With HISS, we obtain for W replacing Hf near the interface of amorphous HfO₂ on a single WSe₂ layer (2.7 Å into the amorphous HfO2 from interface 1, at a site bonded to 7 O) (remark: one site in one model; shallow levels aren't counted) a lowest-energy charge state when the Fermi level lies at the monolayer WSe₂ valence-band edge of 2 e and an energetically most favourable defect charge with the Fermi level at the CB edge of a single WSe₂ layer of 0.00 e.